Computed values

According to HSE06 hybrid DFT, Ga_Si near the interface of the Si<sub>3</sub>N<sub>4</sub>-capped polar faces of GaN (5.6 Å into amorphous Si<sub>3</sub>N<sub>4</sub> from interface 1 (Ga face, (0001), of GaN), site bonded to 4 N) (remark: one site in one model; includes a wider rearrangement of the stack; involves a charge at which the stack's own anions bond to each other; its depth differs with its charge; this method missed its lab check; includes rebonding) has a ΔQ (+1/-1) of 24.1 amu^½ Å.
At the HSE06 hybrid DFT level, the silicon-fluorine pair (Si<sub>C</sub>–F<sub>i</sub>) in 4H-silicon carbide (space group P6<sub>3</sub>mc) (h configuration on the C sublattice, M(q = 0) = 1 μ_B, M(q = -1) = 0 μ_B) (remark: one charge is never the lowest (negative U)) shows a ΔQ (0/-1) of 1.50 amu^½ Å and a maximum atomic displacement between charge states 0 and -1 of 0.22 Å.
According to HSE06 hybrid DFT, the silver-vacancy pair (AgZn–VO) in wurtzite zinc(II) oxide (total magnetization (μB): 0 for q = +1, 1 for q = 0) (remark: one charge is never the lowest (negative U)) has a ΔQ (+1/0) of 6.49 amu^½ Å and a maximum atomic displacement between charge states +1 and 0 of 0.39 Å.
According to HSE06+D3(BJ), an O vacancy near the a-Al<sub>2</sub>O<sub>3</sub>/monolayer-WSe<sub>2</sub> interface (5.5 Å from interface 2 in a-Al<sub>2</sub>O<sub>3</sub>, coordinated by 3 Al) (remark: one site in one model; a metastable level; this method missed its lab check; includes rebonding) has a ΔQ (+1/0) of 7.3 amu^½ Å.
According to r2SCAN meta-GGA, a gallium vacancy defect (VGa) in zinc-blende gallium(III) phosphide (total magnetization (μB): 1 for q = -2, 0 for q = -3) has a ΔQ (-2/-3) of 2.23 amu^½ Å and a maximum atomic displacement between charge states -2 and -3 of 0.17 Å.
At the HSE06 hybrid DFT level, an N vacancy near the interface of SiO<sub>2</sub> on the polar faces of GaN (d = 5.9 Å from interface 2 into GaN, (000-1) N-face of GaN abutting SiO<sub>2</sub>, NN: 4 Ga) (remark: one site in one model; not converged with the cell's size; this method missed its lab check) shows a ΔQ (+3/+1) of 7.8 amu^½ Å.
According to r2SCAN meta-GGA, the zirconium-oxygen pair (Zr<sub>Si</sub>–O<sub>i</sub>) in quartz (silicon dioxide) (space group P3<sub>2</sub>21) (N↑ − N↓ equivalent to 1 μB at q = -1 and 0 μB at q = -2, higher-lying local minimum at q = -2) has a ΔQ (-1/-2) of 12.43 amu^½ Å and a maximum atomic displacement between charge states -1 and -2 of 2.18 Å.
At the HSE06 hybrid DFT level, near-interface O vacancy in HfO<sub>2</sub>/Ge(001) (0.4 Å into the amorphous HfO2 from interface 1, the upper (001) face of Ge against HfO2, at a site bonded to 2 Ge + 1 Hf) (remark: one site in one model; one charge is only metastable; includes a wider rearrangement of the stack; the carrier is trapped on other atoms nearby; this method missed its lab check; includes rebonding) shows a ΔQ (+1/0) of 36.9 amu^½ Å.